DFT results

- NaClF4 in I4/mcm: r2SCAN meta-GGA bulk modulus 35 GPa